Fe4 Mg1 O16 P4 (space group No. 2) / r2SCAN+U / Mg-site V_zz -1.54 ×10²¹ V/m² / EFG asymmetry parameter η at the Mg site 0.87 / Mg quadrupolar coupling magnitude 7.42 MHz / highest pure quadrupole resonance frequency of magnesium 2.00 MHz
In5 Rh1 (space group No. 51) / r2SCAN meta-GGA / Rh-site V_zz -2.34 ×10²¹ V/m² / EFG asymmetry parameter η at the Rh site 0.49
Cl1 Cs1 O24 Se8 V4 (space group No. 79) / r2SCAN+U / Cs-site V_zz -8.51 ×10²¹ V/m² / EFG asymmetry parameter η at the Cs site 0.00 / Cs quadrupolar coupling magnitude 0.706 MHz / highest pure quadrupole resonance frequency of cesium 0.151 MHz / V-site V_zz 2.56 ×10²¹ V/m² / EFG asymmetry parameter η at the V site 0.46
Al1 Ga3 Ni1 Y1 (space group No. 63) / r2SCAN meta-GGA / Al-site V_zz -3.57 ×10²¹ V/m² / EFG asymmetry parameter η at the Al site 0.17 / Al quadrupolar coupling magnitude 12.7 MHz / highest pure quadrupole resonance frequency of aluminum 3.78 MHz
Cd1 Rb1 Se2 Tl1 (space group No. 12) / r2SCAN+rVV10 / Rb-site V_zz -2.08 ×10²¹ V/m² / EFG asymmetry parameter η at the Rb site 0.69 / Rb quadrupolar coupling magnitude 6.72 MHz / highest pure quadrupole resonance frequency of rubidium 3.62 MHz / Tl-site V_zz -11.8 ×10²¹ V/m² / EFG asymmetry parameter η at the Tl site 0.66
Ag4 Ba2 In3 Sn1 (space group No. 115) / r2SCAN meta-GGA / Ba-site V_zz 1.38 ×10²¹ V/m² / EFG asymmetry parameter η at the Ba site 0.91 / Ba quadrupolar coupling magnitude 7.88 MHz / highest pure quadrupole resonance frequency of barium 4.45 MHz / Sn-site V_zz -14.1 ×10²¹ V/m² / EFG asymmetry parameter η at the Sn site 0.00
B1 Co1 O3 (space group No. 167) / r2SCAN+U / Co-site V_zz 0.47 ×10²¹ V/m² / EFG asymmetry parameter η at the Co site 0.00 / Co quadrupolar coupling magnitude 4.82 MHz / highest pure quadrupole resonance frequency of cobalt 1.03 MHz / B-site V_zz 2.81 ×10²¹ V/m² / EFG asymmetry parameter η at the B site 0.00
Au2 Ge1 Pd3 (space group No. 65) / r2SCAN meta-GGA / Ge-site V_zz -2.85 ×10²¹ V/m² / EFG asymmetry parameter η at the Ge site 0.51 / Ge quadrupolar coupling magnitude 13.5 MHz / highest pure quadrupole resonance frequency of germanium 2.20 MHz
Ag1 Al4 Ge2 La1 (space group No. 166) / r2SCAN meta-GGA / La-site V_zz 1.12 ×10²¹ V/m² / EFG asymmetry parameter η at the La site 0.00 / La quadrupolar coupling magnitude 5.56 MHz / highest pure quadrupole resonance frequency of lanthanum 1.19 MHz / Ag-site V_zz 1.36 ×10²¹ V/m² / EFG asymmetry parameter η at the Ag site 0.00
Cl3 Cu1 K1 Na1 (space group No. 63) / r2SCAN meta-GGA / K-site V_zz -0.147 ×10²¹ V/m² / EFG asymmetry parameter η at the K site 0.86 / K quadrupolar coupling magnitude 0.214 MHz / highest pure quadrupole resonance frequency of potassium 0.119 MHz / Na-site V_zz 0.156 ×10²¹ V/m² / EFG asymmetry parameter η at the Na site 0.43
ordered ScGa0.25Al0.75 (space group No. 166) / r2SCAN meta-GGA / Ga-site V_zz -0.23 ×10²¹ V/m² / EFG asymmetry parameter η at the Ga site 0.00 / Ga quadrupolar coupling magnitude 0.944 MHz / highest pure quadrupole resonance frequency of gallium 0.472 MHz
Pd1 Sc1 Sr1 (space group No. 129) / r2SCAN meta-GGA / Sr-site V_zz -0.38 ×10²¹ V/m² / EFG asymmetry parameter η at the Sr site 0.00 / Sr quadrupolar coupling magnitude 2.77 MHz / highest pure quadrupole resonance frequency of strontium 0.462 MHz / Sc-site V_zz 1.76 ×10²¹ V/m² / EFG asymmetry parameter η at the Sc site 0.00